Calculated properties

* o-hafnium(IV) oxide (space group Pca2₁, orthorhombic), pair made of a substitutional Al impurity at the Hf site and a substitutional Sc impurity at the Hf site, charge -1, spin 1/2, about C1 symmetry, nucleus: O with 1 Al at 1.99 Å and 2 Hf at 2.05 to 2.17 Å, 2.32 Å from the atom with the most spin: PBEsol on HSE06 geometries (remark: this charge is never the stable one; the electron may be partly the host's own) ¹⁷O Fermi contact term -31.7 MHz, axial component of the ¹⁷O hyperfine tensor, (A∥ − A_iso)/2 -38.6 MHz, oxygen-17 quadrupole coupling constant (QCC) -2.97 MHz, N↑ − N↓ in the atom's Voronoi cell 0.246 electrons
* amorphous SiO2 with 4.1 OH per nm², band of the bend of OH bonded to Si (mixed with the motion of the slab's own bonds; the higher in wavenumber of 2 such; one mode per cell) at the reacting site before the step O-H* + Si(nPr)Cl3 → O-Si(nPr)Cl2* + HCl, 1.5 nm² cell: rev-vdW-DF2 (remark: such values missed their lab check in r2SCAN+rVV10; one small patch, and a learned potential made the glass; less sure, as it couples to atoms that were held) harmonic wavenumber 852 1/cm
* rutile tin(IV) oxide (space group P4₂/mnm, tetragonal), pair made of a substitutional Sb impurity at the Sn site and a Sn-site vacancy, charge -2, spin 1/2, about C1 symmetry, nucleus: Sn with 6 O at 1.93 to 2.12 Å, 2.09 Å from the atom with the most spin: DFT-HSE06 (remark: not fully relaxed) N↑ − N↓ in the atom's Voronoi cell -0.005 electrons, PAW-sphere s spin population of the atom -0.004 electrons, local p-channel spin population (PAW-sphere projection) -0.007 electrons, atomic d spin population ρd (PAW sphere) -0.001 electrons, f-projected spin magnetization within the atom's PAW sphere 0.002 electrons
* Cu (copper) (space group Fm-3m, cubic), cleavage fracture on a (100) plane decorated with Ag_Cu substitutional defects, 3.92 Ag atoms/nm² (1 per 4 primitive surface cells), charge-neutral supercell, cleaved between atomic layers 1.79 Å apart: DFT-r2SCAN (remark: this method missed its lab check) change in relaxed cleavage energy per silver atom (energy of segregation from the crystal to the cleaved surface, negative means embrittlement) -0.68 eV, relative change in relaxed cleavage energy compared with the pristine crystal -12.3 %
* monoclinic ZrO2 (space group P21/c), Y on Zr's site next to interstitial H, charge -1, spin 1/2, about C1 symmetry, nucleus: Zr with 7 O at 2.08 to 2.26 Å, 3.24 Å from the atom with the most spin: DFT-HSE06 (remark: this charge is never the stable one) N↑ − N↓ in the atom's Voronoi cell 0.158 electrons, PAW-sphere s spin population of the atom 0.012 electrons, local p-channel spin population (PAW-sphere projection) 0.001 electrons, atomic d spin population ρd (PAW sphere) 0.109 electrons, f-projected spin magnetization within the atom's PAW sphere 0.001 electrons
* an extra F atom in amorphous Ta50Si20N30, mean over cells, no tunneling: PBEsol + harmonic transition-state theory on rescaled r2SCAN geometries and vibrations (remark: not checked against measurements; a most stable site has a host atom moved to another place, and a lower one may have been missed; the glass itself settled at a site, which makes this unsure; for H in metallic glasses such barriers are mostly above the measured ones; a learned potential made the glass; may be off by several orders of magnitude) log10 diffusivity (m²/s, 25 °C) -49.5, log10 diffusivity (m²/s, 100 °C) -40.9, log10 diffusivity (m²/s, 400 °C) -25.7
* h-BN (space group P63/mmc), Mg on B's site next to O on N's site, at the measured lattice, charge -1, spin 1/2, about Cs symmetry, nucleus: B with 3 N at 1.48 to 1.51 Å, with the most spin: r2SCAN on HSE06 geometries (remark: in a test radical the isotropic part was over 25% off the all-electron value) isotropic ¹¹B hyperfine coupling constant 106 MHz, ¹¹B anisotropic hyperfine constant b (A∥ = a + 2b) 26.9 MHz
* RuTi (space group Pm-3m), In migration by the vacancy mechanism, on Ti's site, paired with a vacancy of Ti: PBEsol on r2SCAN geometries (remark: not checked against measurements; an upper bound; activation energies built on it missed their lab check) migration barrier in all three dimensions 2.60 eV, energy of the highest solute–vacancy exchange transition state above the lowest-energy solute–vacancy pair 2.41 eV
* the aqueous cleavage of the Si-C bond of Si(OH)F2-CH2SiH3 (a cluster model of SiC or SiCO) by water (helped by ethylenediamine), 3 further explicit waters, etchant at 1 mol/L, associative path: ωB97M-V/SMD//B3LYP-D4 (remark: this method missed its lab check) maximum Gibbs energy rise from the reactants or any minimum to a later transition state at 25 °C 131.3 kJ mol⁻¹, log10 of the pseudo-first-order Eyring rate constant per bond in s⁻¹ at 25 °C and 1 mol/L etchant -10.2, log_10 of the per-bond second-order Eyring rate constant (M⁻¹ s⁻¹) at 25 °C in the dilute limit -7.8
* amorphous InGaZnO₄ (a-InGaZnO₄), O atom (bonded to 1 In, 1 Ga and 2 Zn; 3.06 Å from the defect) at an O vacancy with one H 2.7 Å away (charge -1; as H on metal; the missing O was bonded to 1 In and 2 Zn; the metals nearest to the vacant site are Zn at 1.2 Å, Zn at 1.8 Å, In at 2.3 Å, Ga at 2.9 Å and Ga at 2.9 Å): HSE06 on r2SCAN geometries (remark: such values missed their lab check; a learned potential made the glass; metals trap two of the electrons, and in HSE06 such forms are almost never as stable as charge +1) C_Q (e²qQ/h) of ¹⁷O 1.56 MHz
* the aqueous oxidation of the Ge-Si bond of GeH(OH)2-SiH3 (a cluster model of SiGe) by H2O2 with HF, 3 further explicit waters, etchant at 1 mol/L, its parts already together, an alternative to the lowest path found, multistep oxidation: ωB97M-V/SMD//B3LYP-D4 (remark: this method missed its lab check; ωB97M-V's barriers for Ge and SiGe are far above those from measured etch rates) maximum Gibbs energy rise from the reactants or any minimum to a later transition state at 25 °C 79.3 kJ mol⁻¹
* Al–Cl bond cleavage (Al(CH₃CH(CH₂)CH₃)3Cl* → Al(CH₃CH(CH₂)CH₃)3* + Cl*) on the Al/Ru termination of RuAl(110): harmonic transition-state theory on optB88-vdW//rev-vdW-DF2 (remark: the same calculation in rev-vdW-DF2 missed its lab check on barriers; the barrier may be too low, as DFT didn't follow the whole path) log10 of the forward rate constant in s⁻¹ at 200 °C 7.9, log10 of the forward rate constant in s⁻¹ at 300 °C 8.8, log10 of the forward rate constant in s⁻¹ at 400 °C 9.4, log10 of the reverse rate constant in s⁻¹ at 300 °C, per site at unit coverages 2.8
* amorphous InGaZnO_x (In/Ga/Zn molar ratio 3/2/1), O atom (bonded to 2 In and 1 Ga; 3.98 Å from the defect) at interstitial H (charge +1; as a hydroxyl; nearest metals Zn at 2.4 Å, In at 2.5 Å, Zn at 2.5 Å, Ga at 2.6 Å and Zn at 2.7 Å): HSE06 on r2SCAN geometries (remark: such values missed their lab check; a learned potential made the glass) C_Q (e²qQ/h) of ¹⁷O 5.91 MHz
* non-crystalline TiO₂, one N2 molecule, at one cell's bottleneck, in a ring of 7 Ti and 7 O atoms, centred 0.75 Å from the nearest atom of the undisturbed glass, closest contact N to O 2.07 Å: PBE0-D3(BJ) on r2SCAN+rVV10 geometries (remark: not checked against measurements; a learned potential made the glass; bonds of the glass change; a lower path may be missing) percolation barrier for permeation through the glass, measured from the free gas 4.01 eV, energy barrier for diffusion along the easiest path through the glass (highest point minus lowest-energy site) 2.79 eV
* Mo₂C (molybdenum hemicarbide) (space group Pbcn, orthorhombic), migration of the Cl interstitial, fastest direction: [001], at 1 bar HCl and 1 bar H₂, dilute limit, compound formation neglected: PBEsol + harmonic transition-state theory on rescaled r2SCAN geometries and vibrations (remark: not checked against measurements; the lowest interstitial has a host atom off its site, which may take a high barrier to reach; in the undisturbed crystal it would dissolve less, bind to vacancies more strongly and perhaps move faster; the small cell strains the saddle, raising its energy; one saddle of the network is mostly a move of host atoms, with an assumed prefactor; reaching this path from the most stable site may cost more) log₁₀ of the permeability Φ (atoms m⁻¹ s⁻¹) at 100 °C -69.5, log₁₀ of the permeability Φ (atoms m⁻¹ s⁻¹) at 400 °C -31.2, log₁₀ of the permeability Φ (atoms m⁻¹ s⁻¹) at 800 °C -13.4
* extra Ni atom in amorphous SiOₓ with x = 1.5, q = +1, midgap Fermi level, mean over the most stable site in each supercell: DFT-r2SCAN (remark: not checked against measurements; the glass is a bond-switching model) solution energy with respect to elemental bulk Ni 2.72 eV, solution energy (atomic Ni reference) -1.87 eV
* amorphous InGaZnO_x (In/Ga/Zn molar ratio 2/3/1), Ga atom (bonded to 5 O; 3.83 Å from the defect) at an O vacancy holding one H (charge +1; as H on metal; the missing O was bonded to 2 In and 2 Ga; nearest metals In at 2.1 Å, Ga at 2.2 Å, Ga at 2.4 Å, In at 2.5 Å and Zn at 2.9 Å): LAK on r2SCAN geometries (remark: such values missed their lab check; a learned potential made the glass) NQCC C_Q for Ga-71 20.3 MHz
* reaction N2H4* → 2 NH2* on Ru(0001) precovered with 1.9 (MeCp) per nm², cell cross-section 1.59 nm^2: optB88-vdW//rev-vdW-DF2 (remark: the same calculation in rev-vdW-DF2 missed its lab check on clean surfaces' barriers; the clean surface's cell may differ in width) ΔΔE_TS (covered − clean, each vs. gas phase) 0.57 eV
* a bilayer of boron phosphide on MoSSe (S-Mo-Se from the bottom) midway between AbA Ba and AbA Cb stacking, sites lettered from the bottom, anions in capitals, strained to a common lattice: rev-vdW-DF2 (remark: not checked against measurements; sensitive to the choice of valence shells) energy relative to AbA Ba stacking -3.68 meV per unit cell, interlayer separation measured between the facing planes of atoms 3.506 angstrom
* isolated slab of 6 cation layers cut parallel to the (100) plane of β-Ga₂O₃ (space group C2/m), indexing cell 12.2 × 3.0 × 5.8 Å, 2×1 surface supercell, bare faces, 1 Al-for-Ga substitution per 35 Å² cell, centrally placed dopants: r2SCAN+rVV10 (remark: not checked against measurements) mean effective co-ordination number of aluminum 5.9, ⟨d_bond⟩ of Al 1.925 angstrom, mean QTAIM charge of Al 2.53 e, mean bond-vector change far from the dopant atoms 0.00 angstrom
* 5-fold site on the GaF₃(01-12) surface, ligand transfer F* + SiCl3(CH3) → Cl* + SiFCl2(CH3), which hands Cl to a top Ga atom (originally bonded to 5 F), 2.01 nm^2 surface supercell: rev-vdW-DF2//r2SCAN+rVV10 (remark: not checked against measurements) initial-state adsorption energy E_ads (negative values indicate binding) -0.70 eV, reaction energy before product desorption, relative to the separated reactants -1.11 eV
* zinc blende Zn0.67Mg0.33O with Se on 2.08% of the anion sites, stress-free, one quasi-random Zn32Mg16O47Se cell: DFT-PBEsol (remark: not checked against measurements) a-axis lattice constant 4.574 angstrom
* gaseous Ge(hmds)2, name: bis(bis(trimethylsilyl)amido)germanium: binary-encounter-Bethe (BEB) theory on G0W0 levels//ωB97X-D3(BJ) (remark: not checked against measurements) total electron-impact ionization cross section Q_ion(10 eV) 0.665 Å², total electron-impact ionization cross section Q_ion(12 eV) 2.85 Å², total electron-impact ionization cross section Q_ion(15 eV) 9.51 Å², total electron-impact ionization cross section Q_ion(20 eV) 24.4 Å², total electron-impact ionization cross section Q_ion(30 eV) 44.5 Å², total electron-impact ionization cross section Q_ion(50 eV) 59.2 Å²
* Si3Ge (P-4m2) with Te on 0.694% of the Si sites (2.5×10²⁰ cm⁻³), ordered alloy, periodic array of neutral dopants, site beside 2 Si and 2 Ge, at the undoped r2SCAN lattice, site symmetry mm2: DFT-r2SCAN (remark: not checked against measurements; another form is close in energy, and other methods may prefer it) (c − c₀)/c₀ expected on cell optimisation 0.124 %, fractional change in lattice spacing normal to c if the supercell were relaxed 0.080 %, lattice strain Δa/a0 normalised by the number of dopant atoms per unit volume 3.77 Å^3, calculated bandgap variation arising from impurity-induced lattice strain alone 0.004 eV
* hydroxylated bixbyite Y₂O₃(111) with 3.1×10¹⁴ cm⁻² bridging OH groups, reaction O-Y(C5H5)2* + H2O → O-Y(C5H5)(OH)* + CpH (co-reactant's ligand exchange; following O-H* + YCp3 → O-Y(C5H5)2* + CpH; the grafted Y is bonded to one O and one OH of the surface), periodic surface cell, 1.94 nm²: transition-state theory on HSE06-D3(BJ)//r2SCAN+rVV10 (remark: r2SCAN+rVV10 missed its lab check on barriers; the barrier may be largely the molecule's release from another site; the products lie above the transition state) log10 r (r in s⁻¹ per free site), from the gas phase at 1 Torr and 300 °C 1.7, log10 r (r in s⁻¹ per free site), from the gas phase at 1 Torr and 400 °C 1.9, log10(k/s⁻¹) from the adsorbed state at 100 °C -1.9, log10(k/s⁻¹) from the adsorbed state at 200 °C 1.2, log10(k/s⁻¹) from the adsorbed state at 300 °C 3.3, log10(k/s⁻¹) from the adsorbed state at 400 °C 4.7
* excess chlorine atom in a-Al₆₀Ti₄₀, without quantum tunnelling, averaged across cells: PBEsol + harmonic transition-state theory on rescaled r2SCAN geometries and vibrations (remark: not checked against measurements; a site's energy may be too low, if the glass itself settled; a most stable site has a host atom moved to another place, and a lower one may have been missed; the glass itself settled at a site, which makes this unsure; the chain of hops may not join up in DFT; mostly host atoms move at a saddle, so the prefactor is poor; for H in metallic glasses such barriers are mostly above the measured ones; a learned potential made the glass; may be off by several orders of magnitude) log10 diffusivity (m²/s, 25 °C) -42.3, log10 diffusivity (m²/s, 100 °C) -35.2, log10 diffusivity (m²/s, 400 °C) -22.6
* amorphous InGaZnO_x (In/Ga/Zn molar ratio 2/1/2), Zn atom (bonded to 4 O at 1.90 to 2.10 Å), pristine, quenched model 5: LAK on r2SCAN geometries (remark: such values missed their lab check; a learned potential made the glass) ⁶⁷Zn quadrupolar coupling constant C_Q 21.9 MHz
* amorphous InGaZnO_x (In/Ga/Zn molar ratio 2/1/3), O atom (bonded to 2 In and 2 Zn; 3.37 Å from the defect) at an O vacancy holding one H (charge -1; as H on metal; the missing O was bonded to 3 In; nearest metals In at 2.1 Å, In at 2.6 Å, In at 2.6 Å, Ga at 2.6 Å and Ga at 3.1 Å): DFT-r2SCAN (remark: not checked against measurements; a learned potential made the glass; the structure isn't a minimum in HSE06; it may ionize in a larger cell; metals trap two of the electrons, and in HSE06 such forms are almost never as stable as charge +1; without the cell's charged background, about 0.2 eV higher per unit of positive charge; with the core hole its sign may differ) initial-state ΔBE(O 1s) vs. the O mean in the defect-free film -0.27 eV, initial-state contribution to the O 1s binding energy shift, referenced to the same atom with no defect present -0.05 eV
* 4H-carborundum, pair made of a substitutional Al impurity at the Si site and a substitutional P impurity at the C site, charge-state-specific ground-state geometry: DD-r2SCAN (remark: not checked against measurements) minimum principal component of the elastic dipole tensor for q = 0 (positive = expansive) 18.6 eV, intermediate eigenvalue of the elastic dipole tensor in charge state 0 (positive for lattice expansion) 23.0 eV, P1 in the 0 charge state (elastic dipole principal values ordered P1 ≥ P2 ≥ P3, positive for dilatation of the crystal) 23.0 eV
* pristine (111) facet of Ag, ordered monolayer of the phosphonic acid C7H9O3P (R-PO(OH)2 → RPO3H* + ½ H2, R = benzyl): optB88-vdW on rev-vdW-DF2 geometries (remark: not checked against measurements; a small difference, which magnifies errors) reaction energy ΔEr per molecule inserted into the monolayer (from 3.47 to 3.97 molecules/nm², negative if downhill) -1.7 eV, reaction energy ΔEr per molecule inserted into the monolayer (from 3.97 to 4.63 molecules/nm², negative if downhill) -2.1 eV
* α-dibismuth triselenide, substitutional Ce impurity at the Bi site, Δμi = 0 for all elements, relative to the elemental phases: r2SCAN+rVV10 with HSE06 band edges + a polaron self-interaction correction (remark: not checked against measurements) defect formation energy with EF halfway between the VBM and CBM -4.08 eV, most stable charge state with the Fermi level at midgap 0.00 e
* monoclinic gallium sesquioxide, pair made of a substitutional F impurity at the O site and a substitutional Li impurity at the Ga site, charge +1, spin 1, on the Ga site with 4 O at a mean 1.84 Å and the O site with 3 Ga at a mean 1.91 Å, about Cs symmetry, nucleus: O with 2 Ga at 1.89 to 2.01 Å and 1 Li at 1.93 Å, with the most spin, mean of 2 alike: DFT-HSE06 ¹⁷O principal hyperfine coupling constant (smallest in magnitude) 31.6 MHz, ¹⁷O A-tensor eigenvalue of intermediate magnitude 32.7 MHz, ¹⁷O A-tensor eigenvalue of largest magnitude -156 MHz, core contribution to the ¹⁷O Fermi contact term 53.5 MHz